DFT results

- a free-standing (001) film of 6 cation layers cut from polar orthorhombic (Pca21) HfO2, polar axis c, with 2 HF taken up on each face per 26 Å² cell, faces named by its polarization as cut: PBEsol on r²SCAN+rVV10 geometries (remark: not checked against measurements) bulk energy of the parent phase with respect to monoclinic P21/c bulk 60.0 meV per cation
- freestanding (111)-oriented cubic Fm-3m ZrO2 thin film with a thickness of 2 cation layers, bare, held to its symmetry: one-shot HSE06 on r²SCAN+rVV10 orbitals and geometries (remark: not checked against measurements) bulk energy of the parent phase with respect to monoclinic P21/c bulk 174.4 meV per cation